V4SrCs2O12 (P4/mmm), neutral vanadium vacancy defect, pure-element reservoirs, 38-atom supercell; PBE (remark: doubtful); formation energy E_f 10.48 eV
Au3AgMg4 (Im-3m); PBEsol; crystallographic density Dx 9.546 g/cc; average nearest-neighbor distance 2.822 Å; a-axis lattice constant 6.518 Å; average distance between Au and its 8 nearest neighbours 2.822 Å; average distance between Ag and its 8 nearest neighbours 2.822 Å
ZnMgSiS4 (Imma); PBEsol (remark: doubtful); εs 14.3
Sn3Si5Ge8 (P1), neutral Sn vacancy defect (site 2 of 3), pure-element reservoirs, 32-atom supercell; PBE (remark: doubtful); formation energy E_f 2.37 eV
Ga5AlSe3S3, neutral Se on the Ga site (next to 1 Al, 2 S and 1 Se) in a sheet, pure-element reservoirs, 36-atom supercell; PBE (remark: doubtful: it includes the strain energy of another functional's geometry); formation energy E_f 1.92 eV
TaScBa2O6 (P4/mmm), neutral O vacancy defect (next to 2 Sc), cell size N_atoms = 30; PBE (remark: doubtful: the moment doesn't fit the electron count, so bands are partly filled on this k-mesh); cell spin magnetic moment 1.044 Bohr magnetons; largest local spin magnetic moment μ_spin 0.038 Bohr magnetons
MgNi (Pm-3m), (1 1 0) surface plane, 6.4 Å thick layer; r2SCAN+rVV10; computed band gap 0.00 eV
SrBa4 (I4/m), (1 0 0) surface plane, 10.8 Å thick layer; PBE; computed band gap 0.00 eV
Al2Ni (I4/mmm), Ga-for-Al substitution, substitution level 1/18; TPSS (remark: doubtful: it includes the strain energy of another functional's geometry); substitution energy E_sub 0.14 eV
Bi2Sb2S3Se3 (Cm); PBE+D3(BJ); formation energy -0.34 eV atom⁻¹
InPd2CaSr (Cc); LDA; V/N 22.7 Å³/atom
CrB-type NiB, (0 0 1) surface plane, 8.9 Å thick layer; PBE; vacuum work function 5.06 eV